Computed values

We ran DFT-HSE06 on BeCd₂ZnS₄ (space group R3m) and found that its formation enthalpy is -0.79 eV per atom.